DFT results

Compound, Case, Functional, Remark, Result
(101)-oriented α-cristobalite SiO2 with a single-silanol surface concentration of 4.9 × 10¹⁴ cm⁻², "N atom (in C6H19N3Sb; bonded to H, 2 C and Sb) of reacted Sb(NMe2)3 (turned into C6H19N3Sb (with H from the slab, on O)), coverage 0.61 × 10¹⁴ cm⁻²", PBEsol ΔSCF on r2SCAN+rVV10 geometries, "its lab check passed, but had no case like this; other products may be lower; less sure, as electrons probably drifted into a level that the hole pulls down", "N 1s binding energy (referenced to the vacuum level of the adsorbate-free surface, calibrated to one measured line) 405.89 eV"
amorphous InGaZnO4 with 6.9 OH per nm², "N atom (bonded to 2 C and Sn) of intact adsorbed Sn(NMe2)4, coverage 0.86 per nm²", PBEsol ΔSCF on r2SCAN+rVV10 geometries, "its lab check passed, but had no case like this; one small patch, and a learned potential made the glass; the surface is metastable, as it has a lower form; at best metastable, as a reacted form is lower", "N 1s binding energy (referenced to the vacuum level of the adsorbate-free surface, calibrated to one measured line) 403.14 eV"
hydroxylated α-Al2O3(0001) (15.3 bridging OH/nm²), "N atom (bonded to 2 C and Zr) of intact adsorbed Zr(NMe2)4, coverage 0.73 × 10¹⁴ cm⁻²", PBEsol ΔSCF on r2SCAN+rVV10 geometries, "its lab check passed, but had no case like this", "N 1s binding energy (referenced to the vacuum level of the adsorbate-free surface, calibrated to one measured line) 401.69 eV"
clean β-Si3N4(0001) surface, "surface N atom (bonded to 2 Si, and to Al of the adsorbate; 0.4 Å below the adsorbate-free surface's top heavy atom; one of 3 alike) beside reacted AlCl3 (split into Al (on N) and 3 × Cl (on Si)), coverage 0.67 × 10¹⁴ cm⁻²", PBEsol ΔSCF on r2SCAN+rVV10 geometries, "its lab check passed, but had no case like this; the surface is metastable, as it has a lower form; other products may be lower", "N 1s binding energy (referenced to the vacuum level of the adsorbate-free surface, calibrated to one measured line) 402.67 eV; ΔBE(N 1s) vs. the substrate peak -0.15 eV"
ruthenium (0001) bearing a complete H adlayer in the fcc positions, "N atom (in C7H20NSi, which has no bond to the surface; bonded to H, 2 C and Si) of reacted SiMe3(NEt2) (turned into C7H20NSi (with H from the slab, with no bond to the surface)), coverage 0.99 × 10¹⁴ cm⁻²", r2SCAN ΔSCF on r2SCAN+rVV10 geometries, "its lab check passed, but had no case like this; other products may be lower; the hole is probably overscreened in this small cell; a charge-transfer final state, so the main line may lie higher", N 1s XPS peak position on a Fermi-referenced binding-energy scale calibrated with one measured line 401.76 eV
amorphous Al2O3 on amorphous InGaZn4O7, "added N atom (bonded to 2 Al at 1.84 to 1.94 Å, 1 Ga at 1.97 Å and 1 Zn at 2.00 Å; 1.2 Å into the amorphous Al2O3 from the interface) at an O vacancy with 2 N in place of 2 O beside it (charge +3; spin moment 1 μB; 1.3 Å into the amorphous Al2O3 from the interface) in a stack", r2SCAN ΔSCF on HSE06 geometries, atoms' shifts narrowly missed their lab check; one small model of the interface; the mean of any spin-split line; includes a wider rearrangement of the stack; atoms move off their sites, N 1s BE vs. amorphous InGaZn4O7 VBM (calibrated to one measured line) 395.73 eV
clean monoclinic HfO2(-111) slab, "N atom (bonded to 2 H and N, and to Hf of the surface) of intact adsorbed N2H4, coverage 0.76 × 10¹⁴ cm⁻²", PBEsol ΔSCF on r2SCAN+rVV10 geometries, "its lab check passed, but had no case like this", "N 1s binding energy (referenced to the vacuum level of the adsorbate-free surface, calibrated to one measured line) 407.04 eV"
"Si(100)-(2×1), with one NH2 and one H on each dimer, and every NH2 on the same side of the row", "surface N atom (bonded to 3 H and Si; donating an H bond to Br, donating an H bond to N; level with the adsorbate-free surface's top heavy atom) beside reacted HBr (split into Br (with no bond to the surface) and H (on N)), coverage 0.85 per nm²", r2SCAN ΔSCF on r2SCAN+rVV10 geometries, "its lab check passed, but had no case like this; other products may be lower", "N 1s binding energy (referenced to the vacuum level of the adsorbate-free surface, calibrated to one measured line) 404.67 eV"